{"formula": "β-BiI", "sg": "C2/m", "case": "S substituting for I (site 2 of 2), 1 in 12", "xc": "r2SCAN+D3(BJ)", "remark": "doubtful", "cell spin magnetic moment [μB]": 0.000, "maximum spin magnetic moment on a single atom [μB]": 0.000}
{"formula": "triclinic Ga5In2As7", "sg": "P1", "case": "neutral indium vacancy (site 2 of 2), 28-atom supercell", "xc": "PBE+D3(BJ)", "remark": "doubtful", "cell spin magnetic moment [μB]": 0.002, "maximum spin magnetic moment on a single atom [μB]": 0.000}
{"formula": "molybdenum disulfide", "case": "rhenium on the molybdenum site in a sheet, Re doping level: 14.3%", "xc": "PBE", "remark": "doubtful: the moment doesn't fit the electron count, so bands are partly filled on this k-mesh", "cell spin magnetic moment [μB]": 0.555, "maximum spin magnetic moment on a single atom [μB]": 0.143}
{"formula": "β-GaSe", "sg": "P63/mmc", "case": "Cl substituting for Se, under +2.4% of biaxial strain in the (0001) plane, 1 in 16", "xc": "PBE+D3(BJ)", "remark": "doubtful: the moment doesn't fit the electron count, so bands are partly filled on this k-mesh", "cell spin magnetic moment [μB]": 0.513, "maximum spin magnetic moment on a single atom [μB]": 0.028}
{"formula": "Mg3Cd2ZnSe6", "sg": "Cm", "case": "P substituting for Se (site 5 of 6), 8.33% P", "xc": "LDA+U", "remark": "doubtful", "cell spin magnetic moment [μB]": 0.008, "maximum spin magnetic moment on a single atom [μB]": 0.002}
{"formula": "beta-Ge3N4", "sg": "P63/m", "case": "Bi substituting for Ge, 1 in 12", "xc": "PBEsol+D3(BJ)", "remark": "doubtful", "cell spin magnetic moment [μB]": 0.498, "maximum spin magnetic moment on a single atom [μB]": 0.112}
{"formula": "GeSi9", "sg": "R3m", "case": "Al substituting for Si (site 4 of 9), 1 in 36", "xc": "r²SCAN", "remark": "doubtful", "cell spin magnetic moment [μB]": 0.481, "maximum spin magnetic moment on a single atom [μB]": 0.032}
{"formula": "rhombohedral AlIn3P2Sb2", "sg": "R3m", "case": "neutral aluminum vacancy, 32-atom supercell", "xc": "PBE", "remark": "doubtful", "cell spin magnetic moment [μB]": 0.000, "maximum spin magnetic moment on a single atom [μB]": 0.000}
{"formula": "GST124", "case": "cadmium on the antimony site (site 1 of 2) in a sheet, 1 out of 8", "xc": "PBEsol", "remark": "doubtful", "cell spin magnetic moment [μB]": 0.969}
{"formula": "2H-tungsten diselenide", "sg": "P63/mmc", "case": "chlorine on the selenium site, -0.5% biaxial strain in the (0001) plane, 1/16 doping", "xc": "PBE+D3(BJ)", "remark": "doubtful", "cell spin magnetic moment [μB]": 0.224, "maximum spin magnetic moment on a single atom [μB]": 0.037}
{"formula": "monoclinic ordered Ge0.25Si0.75O2", "sg": "P2/m", "case": "neutral germanium vacancy, 48-atom supercell", "xc": "TPSS", "remark": "doubtful: the moment doesn't fit the electron count, so bands are partly filled on this k-mesh", "cell spin magnetic moment [μB]": 3.283, "maximum spin magnetic moment on a single atom [μB]": 0.318}
{"formula": "rhombohedral Ga4TeSe2S", "sg": "R3m", "case": "chlorine on the sulfur site, 1 out of 4", "xc": "PBE+D3(BJ)", "remark": "doubtful: the moment doesn't fit the electron count, so bands are partly filled on this k-mesh", "cell spin magnetic moment [μB]": 0.704, "maximum spin magnetic moment on a single atom [μB]": 0.039}
{"formula": "tetragonal La2Si3N4O3", "sg": "P-421m", "case": "boron on the silicon site (next to 4 N), B doping level: 16.7%", "xc": "SCAN", "cell spin magnetic moment [μB]": 1, "maximum spin magnetic moment on a single atom [μB]": 0.166}
{"formula": "In3AlP2As2", "sg": "R3m", "case": "Ge substituting for P (next to 1 Al and 3 In), 25% Ge", "xc": "PBE", "remark": "doubtful", "cell spin magnetic moment [μB]": 0.185, "maximum spin magnetic moment on a single atom [μB]": 0.050}
{"formula": "PbFBr", "sg": "P4/nmm", "case": "Te substituting for Br, 1 in 8", "xc": "vdW-DF", "cell spin magnetic moment [μB]": 1, "maximum spin magnetic moment on a single atom [μB]": 0.614}
{"formula": "cubic SrF2", "sg": "Fm-3m", "case": "neutral H interstitial, 24-atom cell", "xc": "mBJ", "cell spin magnetic moment [μB]": 1, "maximum spin magnetic moment on a single atom [μB]": 0.505}